Computed values

Crystal; Case; Method; Length of the Ge–N bond to the leaving group [Å]; Imaginary-mode frequency νi (magnitude) [cm^-1]; Ge···O distance for the bond being formed [Å]; Angle between the forming bond and the leaving-group bond [degrees]
first transition state in the aqueous cleavage of the Ge-N bond of GeF3-NHGe(OH)3 (a cluster model of the oxidised surface of a nitride of Ge) by HF2⁻; "3 further explicit waters, etchant at 1 mol/L, associative path; at this point: Ge-O forms"; B3LYP-D4/C-PCM; 1.773; 173; 3.245; 79